* quartz (silica) (space group P3_221), Te dopant on an O site (TeO), total magnetic moment 1 μB for q = +3 and 2 μB for q = +2: hybrid DFT (HSE06) (remark: it has rearranged away from the named sites; an unsure charge correction; the carrier changes its orbital on the way; such barriers missed their lab check, and real ones can be far lower) classical barrier for hole capture at charge state +2 (configuration-coordinate diagram) 0.29 eV, Marcus activation energy for hole capture by the defect in charge state +2 0.25 eV